Calculated properties

rhombohedral CdCuLaPd [R3m, #160] (keeping the LaPdCuZn lattice) was studied in r2SCAN+SOC, where its N(E) within ~0.2 eV of EF equals 0.551 states/eV per atom and its mean Fermi speed equals 5.277 10⁵ m/s.